Compound  System  Theory  Result
ligand-exchange intermediate for MoH(O)₂Br(g) + AlH₃(g) → MoH₂(O)₂(g) + AlH₂Br(g)  singlet, whose only reacting bonds are the old Mo-Br and the new Mo-H  ωB97X-D3(BJ)  Mo–Br distance (bond broken in the reaction) 2.44 Å; Mayer bond order of the reaction's scissile Mo–Br bond 1.00; Al–H distance (bond broken in the reaction) 4.55 Å; Mayer bond order of the reaction's scissile Al–H bond 0.00; molybdenum–hydrogen distance for the bond that the reaction forms 1.66 Å; bond order (Mayer) of the Mo–H bond formed on going from reactants to products 0.90
the transition state of the gas-phase ligand exchange MoO2Br2 + GeH4 → MoH(O)2Br + GeH3Br  singlet path  ωB97X-D3(BJ)  r(Mo–Br) for the bond being broken 2.62 Å; breaking-bond Mo-Br MBO 0.67; r(Ge–H) for the bond being broken 1.80 Å; breaking-bond Ge-H MBO 0.36; Mo-H distance (forming bond) 1.78 Å; Mayer bond order of the incipient Mo···H bond 0.53